When Pb replacing Al in tetragonal GaAl2P2As (I-4m2, no. 119) (5.56% Pb) is calculated with HSE06 (remark: doubtful: the k-mesh, or the interpolation on it, may be too coarse), the computed largest energy gap near the Fermi level is 1.409 eV.
When HgZn5Te6 (P-4m2) is calculated with HSE06, the computed largest energy gap near the Fermi level is 1.645 eV and the computed HOMO-LUMO gap is 1.645 eV.